Crystal	Symmetry	Case	Method	Remark	Result
molybdenum mononitride	Pnma	niobium at the molybdenum position	PBEsol on r²SCAN geometries	not checked against measurements; the perfect host can distort, which makes this less sure	dissolution energy of Nb with elemental bulk Nb and Mo as reference states -1.14 eV
AlIr	Pm-3m	tungsten at the aluminum position	RPBE on r²SCAN geometries	not checked against measurements; may not be converged with the cell's size	dissolution energy of W with elemental bulk W and Al as reference states 3.82 eV